Simulation summary

indium monophosphide (InP), selenium–vacancy complex (SeP–VIn), charge -1, spin 1/2, about Cs symmetry, nucleus: P with 3 In at 2.51 to 2.53 Å, 4.02 Å from the atom with the most spin, mean of 2 alike
functional: PBEsol on HSE06 geometries
net spin on the atom (in its Voronoi cell): 0.039 electrons

hafnon (hafnium(IV) silicate), fluorine–vacancy complex (FO–VO), charge -2, spin 1/2, about Cs symmetry, nucleus: Si with 4 O at 1.64 to 1.70 Å, 2.74 Å from the atom with the most spin
functional: r²SCAN on HSE06 geometries
net spin on the atom (in its Voronoi cell): -0.009 electrons

gallium mononitride (GaN), iron–scandium complex (FeGa–ScGa), charge 0, spin 5/2, about C1 symmetry, nucleus: Sc with 4 N at 2.05 to 2.07 Å, part of the defect, 3.21 Å from the atom with the most spin
functional: PBEsol on HSE06 geometries
net spin on the atom (in its Voronoi cell): 0.039 electrons

3C-carborundum, substitutional molybdenum impurity at the silicon site (MoSi), 3C polytype, charge +1, spin 1/2, about D2d symmetry, nucleus: C with 3 Si at 1.89 to 1.91 Å and 1 Mo at 1.98 Å, 1.98 Å from the atom with the most spin, mean of 4 alike
functional: r²SCAN on HSE06 geometries
net spin on the atom (in its Voronoi cell): 0.017 electrons

germanium (Ge), phosphorus–vacancy pair (E center) (PGe–VGe), at the measured lattice, charge -2, spin 1/2, about Cs symmetry, nucleus: Ge with 4 Ge at 2.45 to 2.46 Å, 4.29 Å from the atom with the most spin, mean of 2 alike
functional: r²SCAN on HSE06 geometries
remark: probably depends on the cell's size; sensitive to the k-mesh
net spin on the atom (in its Voronoi cell): 0.020 electrons

zinc-blende SiGe, boron–fluorine complex (B(Si)–F(i)), an ordered alloy, charge -1, spin 1/2, about C3v symmetry, nucleus: Ge with 1 F at 2.20 Å and 3 Si at 2.36 Å, with the most spin
functional: DD-PBE0 on HSE06 geometries
remark: this charge is never the stable one; probably depends on the cell's size
net spin on the atom (in its Voronoi cell): 0.255 electrons

monoclinic zirconium(IV) oxide, substitutional chromium impurity at the zirconium site (CrZr), charge -2, spin 2, about C1 symmetry, nucleus: Zr with 7 O at 2.05 to 2.32 Å, 3.52 Å from the atom with the most spin
functional: PBEsol on HSE06 geometries
net spin on the atom (in its Voronoi cell): 0.014 electrons

hafnium zirconate (HfZrO4) (#7), gallium–silicon complex (GaHf–SiHf), polar orthorhombic phase, Hf and Zr in alternate (001) planes, charge 0, spin 1/2, about C1 symmetry, nucleus: Hf with 7 O at 2.10 to 2.27 Å, 3.61 Å from the atom with the most spin
functional: r²SCAN on HSE06 geometries
remark: a lower, rearranged state exists
net spin on the atom (in its Voronoi cell): 0.000 electrons

tetragonal rutile tin(IV) oxide, substitutional zinc impurity at the tin site (ZnSn), charge -1, spin 1/2, about Cs symmetry, nucleus: Sn with 6 O at 1.99 to 2.16 Å, 2.16 Å from the atom with the most spin
functional: HSE06
net spin on the atom (in its Voronoi cell): -0.006 electrons
net s spin on the atom (in its PAW sphere): -0.003 electrons
net p spin on the atom (in its PAW sphere): -0.007 electrons
net d spin on the atom (in its PAW sphere): -0.002 electrons
net f spin on the atom (in its PAW sphere): 0.001 electrons

monoclinic hafnium(IV) oxide (#14), niobium–scandium complex (NbHf–ScHf), charge -1, spin 1/2, about C1 symmetry, nucleus: Sc with 7 O at 2.06 to 2.31 Å, part of the defect, 3.85 Å from the atom with the most spin
functional: DD-PBE0 on HSE06 geometries
net spin on the atom (in its Voronoi cell): 0.004 electrons

alpha-quartz silicon(IV) oxide (#154), aluminum–sodium complex (Al(Si)–Na(i)), charge +1, spin 1/2, about C1 symmetry, nucleus: Si with 4 O at 1.60 to 1.62 Å, 3.57 Å from the atom with the most spin
functional: HSE06
remark: HSE06, which gave the structure, may spread the hole too far
net spin on the atom (in its Voronoi cell): -0.001 electrons
net s spin on the atom (in its PAW sphere): -0.001 electrons
net p spin on the atom (in its PAW sphere): -0.002 electrons
net d spin on the atom (in its PAW sphere): 0.001 electrons

gallium monophosphide (GaP), substitutional hafnium impurity at the gallium site (HfGa), charge -1, spin 1, about C3v symmetry, nucleus: Ga with 4 P at 2.34 to 2.37 Å, 3.88 Å from the atom with the most spin, mean of 3 alike
functional: PBEsol on HSE06 geometries
net spin on the atom (in its Voronoi cell): 0.020 electrons

elemental silicon (Si), bismuth–platinum complex (BiSi–PtSi), charge 0, spin 1/2, about Cs symmetry, nucleus: Si with 4 Si at 2.34 to 2.36 Å, 3.61 Å from the atom with the most spin, mean of 2 alike
functional: r²SCAN on HSE06 geometries
remark: the ground state is unsure
net spin on the atom (in its Voronoi cell): 0.021 electrons

beta-gallium sesquioxide (#12), iron–sulfur complex (FeGa–SO), charge 0, spin 5/2, on the O site with 3 Ga at a mean 1.91 Å and the Ga site with 6 O at a mean 2.00 Å, about C1 symmetry, nucleus: Fe with 5 O at 1.94 to 2.15 Å and 1 S at 2.31 Å, part of the defect and with the most spin
functional: DD-PBE0 on HSE06 geometries
net spin on the atom (in its Voronoi cell): 4.260 electrons

wurtzite AlN (P63mc), Sr on Al's site, charge 0, spin 1/2, about Cs symmetry, nucleus: Al with 4 N at 1.85 to 1.90 Å, 1.9 Å from the atom with the most spin, mean of 2 alike
functional: HSE06
net spin on the atom (in its Voronoi cell): -0.005 electrons
net s spin on the atom (in its PAW sphere): -0.003 electrons
net p spin on the atom (in its PAW sphere): -0.006 electrons
net d spin on the atom (in its PAW sphere): 0.003 electrons

beta-trisilicon tetranitride (#176), phosphorus–titanium complex (PSi–TiSi), charge 0, spin 1/2, about C1 symmetry, nucleus: Si with 4 N at 1.68 to 1.76 Å, 2.99 Å from the atom with the most spin
functional: PBEsol on HSE06 geometries
net spin on the atom (in its Voronoi cell): 0.024 electrons

C (Fd-3m), Ti on C's site, charge +1, spin 1/2, about C1 symmetry, nucleus: C with 4 C at 1.48 to 1.57 Å, 2.68 Å from the atom with the most spin
functional: r²SCAN on HSE06 geometries
net spin on the atom (in its Voronoi cell): 0.004 electrons

alpha-Al2O3 (R-3c), Hf on Al's site next to interstitial O, charge +2, spin 1/2, about C1 symmetry, nucleus: O with 1 O at 1.35 Å, 1 Al at 1.78 Å and 1 Hf at 2.45 Å, part of the defect and with the most spin
functional: r²SCAN on HSE06 geometries
net spin on the atom (in its Voronoi cell): 0.450 electrons

sinoite (disilicon dinitride oxide), fluorine–phosphorus complex (FO–PSi), charge -1, spin 1/2, about C1 symmetry, nucleus: Si with 1 O at 1.63 Å and 3 N at 1.71 to 1.75 Å, 3.09 Å from the atom with the most spin
functional: r²SCAN on HSE06 geometries
remark: this charge is never the stable one
net spin on the atom (in its Voronoi cell): 0.022 electrons

zirconium(IV) silicate (ZrSiO4) (#141), fluorine–vacancy complex (FO–VZr), charge 0, spin 1/2, about C1 symmetry, nucleus: Si with 4 O at 1.60 to 1.69 Å, 1.69 Å from the atom with the most spin
functional: r²SCAN on HSE06 geometries
remark: this charge is never the stable one
net spin on the atom (in its Voronoi cell): -0.010 electrons

cubic yttrium sesquioxide (#206), nitrogen–hydrogen complex (N(O)–H(i)), charge +1, spin 1/2, about C1 symmetry, nucleus: N with 1 H at 1.04 Å and 4 Y at 2.40 to 2.60 Å, part of the defect and with the most spin
functional: r²SCAN on HSE06 geometries
remark: this charge is never the stable one
net spin on the atom (in its Voronoi cell): 0.691 electrons

rutile germanium(IV) oxide, aluminum–silicon complex (AlGe–SiGe), charge 0, spin 1/2, about Cs symmetry, nucleus: Si with 6 O at 1.75 to 1.94 Å, part of the defect, 1.94 Å from the atom with the most spin
functional: PBEsol on HSE06 geometries
net spin on the atom (in its Voronoi cell): -0.006 electrons

indium gallium zinc oxide (InGaZnO4) (#10), substitutional manganese impurity at the gallium site (MnGa), Ga and Zn ordered in rows, charge -1, spin 5/2, about Cs symmetry, nucleus: Mn with 5 O at 2.06 to 2.27 Å, part of the defect and with the most spin
functional: PBEsol on HSE06 geometries
net spin on the atom (in its Voronoi cell): 4.443 electrons

zinc monoxide (ZnO), substitutional platinum impurity at the zinc site (PtZn), charge -1, spin 1/2, about Cs symmetry, nucleus: Zn with 4 O at 1.98 to 1.99 Å, 2.85 Å from the atom with the most spin, mean of 2 alike
functional: HSE06
net spin on the atom (in its Voronoi cell): 0.026 electrons
net s spin on the atom (in its PAW sphere): -0.001 electrons
net d spin on the atom (in its PAW sphere): 0.008 electrons